DFT results

formula; functional; result
Pb on Sn's site in free-standing monolayer 1T-SnSe2; r2SCAN+rVV10; stable defect charge q (EF = midgap) 0.00 e
Hf on B's site in free-standing monolayer h-BN; HSE06; "stable defect charge q (EF = midgap) 0.00 e; highest accessible stable charge state q 1 e; minimum stable defect charge q_min 0.00 e"
single Mn atom adsorbed on a suspended 2H-MoS2 monolayer; HSE06; "stable defect charge q (EF = midgap) 1 e; highest accessible stable charge state q 1 e; minimum stable defect charge q_min 0.00 e"